| compound | space group | experimental value | functional | shear elastic modulus [GPa] | Young's modulus [GPa] | negative ratio of transverse to axial strain | volumetric mass density [g cm⁻³] | incompressibility K [GPa] | universal anisotropy index A^U |
|---|---|---|---|---|---|---|---|---|---|
| ZrCuAgAl | F-43m | - | r2SCAN meta-GGA | 35.8 | 98.5 | 0.38 | 7.28 | 132 | 1.8 |
| AgKSe | P4/nmm | density = 4.84 g/cm³ (PbFCl type, X-ray density, X-ray diffraction) | r2SCAN+rVV10 | 15.2 | 39.7 | 0.31 | 4.93 | 34.0 | 0.34 |
| Fe2Ni2PdPt2 | C2/m | - | r2SCAN meta-GGA | 65.6 | 178 | 0.36 | 13.1 | 207 | 1.1 |
| Co<sub>2</sub>Y<sub>5</sub>Sb | Fmmm | - | r2SCAN meta-GGA | 27.8 | 72.3 | 0.30 | 5.72 | 60.5 | 1.3 |